compound; symmetry; system; theory; remark; surface formation energy [J/m^2]
CsGaS2-mC16; -; (1 1 0) slab; r2SCAN+rVV10; -; 0.21
Li5AlTe4; P21/m, no. 11; (0 0 1) slab; r2SCAN meta-GGA; -; 0.18
CoAl3O6; P2, no. 3; (1 0 0) slab, NSP calculation; r2SCAN meta-GGA; -; 2.57
V3Ru; Fm-3m, no. 225; (1 0 0) slab; r2SCAN meta-GGA; -; 3.49
Gd2B5; P21/c, no. 14; (1 0 0) slab; r2SCAN meta-GGA; -; 1.95
AcCdSbSe; Pmmn, no. 59; (1 1 1) slab; r2SCAN+rVV10; -; 0.71
Ti5Ru8Sn3; Pm-3m, no. 221; (2 1 0) slab; r2SCAN+rVV10; may be polar; 2.91
BaGd7Sc8O15F; Cm, no. 8; (0 1 0) slab; r2SCAN meta-GGA; -; 1.09
Fe2RuAl2Si3; P-1, no. 2; (0 1 0) slab; r2SCAN meta-GGA; -; 1.84
Li4Cu2AsP; Pmn21, no. 31; (1 1 1) slab; r2SCAN meta-GGA; -; 0.61
TaPt5Al; P4/mmm; (112) surface; r2SCAN meta-GGA; -; 1.85
ordered WSe0.5S1.5; P63/mmc, no. 194; (0001) slab; r2SCAN meta-GGA; -; 0.04
Sc7Hf12ZrMo4N24; C2, no. 5; (1 1 -2) slab; r2SCAN meta-GGA; -; 2.23
(SF6)(F2); C2/m, no. 12; (1 1 2) slab; r2SCAN+rVV10; -; 0.09
Sr3HfTiGeO9; P3m1, no. 156; (11-20) slab; r2SCAN meta-GGA; -; 1.39
BeAlCrO4; P4122, no. 91; (1 1 0) slab; r2SCAN meta-GGA; -; 1.68
Li3IrPd4Cd4In4; Fm-3m; (331) surface; r2SCAN+rVV10; -; 1.22
reidite (ZrSiO4); I41/a; (001) surface; r2SCAN meta-GGA; -; 1.15
Rb8WMo8Sb6TeO48; P1, no. 1; (1 0 -1) slab; r2SCAN meta-GGA; perhaps lowered by a distortion; 0.58
Cs2Ba2Ca3H8S2; I4/mmm, no. 139; (1 1 0) slab; r2SCAN meta-GGA; -; 0.47
Hf2NiRuSb2; I-42d; (001) surface, no spin; r2SCAN meta-GGA; may be polar; 1.90
LiAuSc6I12; R-3, no. 148; (02-21) slab; r2SCAN+rVV10; -; 0.32
SnGe6; R-3, no. 148; (02-21) slab; r2SCAN+rVV10; -; 1.18
Zr3WRe5; Cmcm, no. 63; (1 0 0) slab; r2SCAN meta-GGA; -; 3.00
MgTiGe3O9; P-1, no. 2; (1 0 -3) slab; r2SCAN meta-GGA; -; 1.00
Mn2Fe3GeSi2; Cmcm; (001) surface; r2SCAN meta-GGA; -; 1.63
V3Re4Al; I4/mmm, no. 139; (1 0 5) slab; r2SCAN meta-GGA; -; 3.41
ThSi; Cmcm, no. 63; (0 1 0) slab; r2SCAN+rVV10; -; 1.56
MnPdTe; F-43m; (210) surface; r2SCAN meta-GGA; -; 0.73
Sc4Al2N3; P-3m1, no. 164; (01-12) slab; r2SCAN meta-GGA; -; 1.21
γ-Ge3N4; Fd-3m; (210) surface; r2SCAN meta-GGA; -; 2.18
CsAgTe; R-3, no. 148; (02-21) slab; r2SCAN+rVV10; perhaps lowered by a distortion; 0.28